amorphous SiO2 with 4.1 OH/nm², reaction O-H* + HfCpCl3 → O-HfCl3* + CpH (HfCpCl3 = trichloro(cyclopentadienyl)hafnium) at a full inhibitor layer of acetic acid (bound by AcOH + OH* → C2H3O2* + H2O; 3.4 per nm²), 1.45 nm² supercell, gas pressure 10 Pa by transition-state theory on HSE06-D3(BJ)//r²SCAN+rVV10 (remark: not checked against measurements; one patch of a glass that a learned potential made; the slab has a lower form; with estimated vibrations) => log10 of the net rate per site in s⁻¹ at 150 °C, for this reaction in the absence of competing ones -22.2, log10 of the net rate per site in s⁻¹ at 250 °C, for this reaction in the absence of competing ones -18.5, log10 of the net rate per site in s⁻¹ at 350 °C, for this reaction in the absence of competing ones -15.9